First-principles data

## CdSn<sub>3</sub>O<sub>7</sub> (space group P-1)
r2SCAN meta-GGA results
density ρ: 7.26 g cm⁻³
atomisation energy per atom: 4.47 eV atom⁻¹

## MgAlHf<sub>2</sub>N<sub>4</sub> (space group P4/mmm)
r2SCAN meta-GGA results
bulk modulus B<sub>0</sub>: 245 GPa